First-principles data

BaCu$_2$As$_2$, (101) film, approximately 8 Å thick, indexed in the unit cell of the ordered structure / PBEsol / density of states N(E) averaged over approximately E$_F$ ± 0.2 eV 0.472 states/eV per atom
Heusler TiCo$_2$Mn (110) surface, 6.2 Å thick layer / r2SCAN (remark: doubtful) / density of states N(E) averaged over approximately E$_F$ ± 0.2 eV 0.647 states/eV per atom / spin polarisation near the Fermi level -37.37 % / largest local magnetic moment (spin contribution) 3.779 μ_B
orthorhombic iron ditelluride (010) surface, 12.3 Å thick layer / PBEsol (remark: doubtful) / density of states N(E) averaged over approximately E$_F$ ± 0.2 eV 0.741 states/eV per atom
Ti$_4$NbN$_5$ (Immm) / LDA / density of states N(E) averaged over approximately E$_F$ ± 0.2 eV 0.423 states/eV per atom
CaLi2 (I4/mmm), (100) surface, 17.1 Å film / PBEsol / density of states N(E) averaged over approximately E$_F$ ± 0.2 eV 0.825 states/eV per atom
PtNiSi (I-4m2) / PBE / density of states N(E) averaged over approximately E$_F$ ± 0.2 eV 0.502 states/eV per atom / mean Fermi velocity ⟨v$_F$⟩ 5.649 10⁵ m/s
AgNiAl (110) surface (I4mm), 8.5 Å thick layer / optB88-vdW / density of states N(E) averaged over approximately E$_F$ ± 0.2 eV 0.450 states/eV per atom
Pt$_4$InSb (010) surface (C2/m), 5.9 Å thick layer / r2SCAN / density of states N(E) averaged over approximately E$_F$ ± 0.2 eV 0.587 states/eV per atom
MoC, (11-20) film, about 7 Å thick / PBEsol / density of states N(E) averaged over approximately E$_F$ ± 0.2 eV 0.458 states/eV per atom
rock-salt niobium monocarbide (001) surface, 4.5 Å thick layer / PBE / density of states N(E) averaged over approximately E$_F$ ± 0.2 eV 0.347 states/eV per atom
CaMn$_2$PAs (P3m1) / LDA / density of states N(E) averaged over approximately E$_F$ ± 0.2 eV 0.658 states/eV per atom / spin polarisation near the Fermi level 15.88 % / largest local magnetic moment (spin contribution) 1.646 μ_B
MgYTl (10$\bar{1}$0) surface (P$\bar{6}$2m), 6.5 Å thick layer / r2SCAN / density of states N(E) averaged over approximately E$_F$ ± 0.2 eV 1.097 states/eV per atom
PdAg2 (C2/m) / PBEsol / density of states N(E) averaged over approximately E$_F$ ± 0.2 eV 0.318 states/eV per atom
hcp ruthenium (10$\bar{1}$0) surface (P6$_3$/mmc), 11.8 Å thick layer / PW91 / density of states N(E) averaged over approximately E$_F$ ± 0.2 eV 1.180 states/eV per atom
niobium diarsenide (NbAs$_2$) (C2/m), (110) face, 9.3 Å thick layer / PBE / density of states N(E) averaged over approximately E$_F$ ± 0.2 eV 0.441 states/eV per atom
Li$_2$PdAl (110) surface (F$\bar{4}$3m), 8.6 Å thick layer / PBE (remark: doubtful) / density of states N(E) averaged over approximately E$_F$ ± 0.2 eV 0.458 states/eV per atom
VCo$_3$ (100) surface (I4/mmm), 6.9 Å thick layer / rev-vdW-DF2 (remark: doubtful) / density of states N(E) averaged over approximately E$_F$ ± 0.2 eV 1.349 states/eV per atom / spin polarisation near the Fermi level -35.22 % / largest local magnetic moment (spin contribution) 1.489 μ_B
TiNbRu2 (P4/mmm), (110) surface, 8.7 Å film / PBEsol (remark: doubtful) / density of states N(E) averaged over approximately E$_F$ ± 0.2 eV 0.787 states/eV per atom
TiAgAl$_2$ (110) surface (P4/mmm), 6.1 Å thick layer / PBEsol / density of states N(E) averaged over approximately E$_F$ ± 0.2 eV 0.905 states/eV per atom
Ni$_2$MnGa (100) surface (I4/mmm), 3.8 Å thick layer / PBE / density of states N(E) averaged over approximately E$_F$ ± 0.2 eV 0.590 states/eV per atom / spin polarisation near the Fermi level -9.11 % / largest local magnetic moment (spin contribution) 3.840 μ_B
FePdNi (Imm2) / WC / density of states N(E) averaged over approximately E$_F$ ± 0.2 eV 0.720 states/eV per atom / mean Fermi velocity ⟨v$_F$⟩ 3.770 10⁵ m/s / spin polarisation near the Fermi level -55.48 % / largest local magnetic moment (spin contribution) 2.863 μ_B
niobium nitride (NbN), (10-10) film, thickness: approx. 8 Å / rev-vdW-DF2 / density of states N(E) averaged over approximately E$_F$ ± 0.2 eV 0.475 states/eV per atom
Pt$_2$CuAl$_6$ (100) surface (I4/mmm), 8.3 Å thick layer / PBE / density of states N(E) averaged over approximately E$_F$ ± 0.2 eV 0.453 states/eV per atom
PtNiSi$_2$ (Pmc2$_1$) / PBE+rVV10L / density of states N(E) averaged over approximately E$_F$ ± 0.2 eV 0.231 states/eV per atom
Mg$_2$ZnSi$_2$ (P2/c) / r2SCAN / density of states N(E) averaged over approximately E$_F$ ± 0.2 eV 0.186 states/eV per atom
ReSSe (R3m), sheet, 5 monolayers / PBE+D3(BJ) / density of states N(E) averaged over approximately E$_F$ ± 0.2 eV 0.696 states/eV per atom
NiCu$_2$ (001) surface (I4/mmm), 15.8 Å thick layer / PBE (remark: doubtful) / density of states N(E) averaged over approximately E$_F$ ± 0.2 eV 0.658 states/eV per atom
cadmium (Cd) (Fm$\bar{3}$m), (111) face, 12.6 Å thick layer / PW91 / density of states N(E) averaged over approximately E$_F$ ± 0.2 eV 0.355 states/eV per atom
Ta$_2$NbGe$_3$Si$_3$ (001) surface (C2), 13.3 Å thick layer / PBEsol / density of states N(E) averaged over approximately E$_F$ ± 0.2 eV 0.517 states/eV per atom
L10-ordered MnGa / PBE / density of states N(E) averaged over approximately E$_F$ ± 0.2 eV 0.447 states/eV per atom / mean Fermi velocity ⟨v$_F$⟩ 5.310 10⁵ m/s / spin polarisation near the Fermi level -26.59 % / largest local magnetic moment (spin contribution) 2.290 μ_B
Zr$_2$Ta$_3$ (R$\bar{3}$m) / LDA / density of states N(E) averaged over approximately E$_F$ ± 0.2 eV 1.663 states/eV per atom
Mn$_2$AlSb (001) surface (P2$_1$), 14.8 Å thick layer / PBE / density of states N(E) averaged over approximately E$_F$ ± 0.2 eV 0.634 states/eV per atom / spin polarisation near the Fermi level -39.58 % / largest local magnetic moment (spin contribution) 3.305 μ_B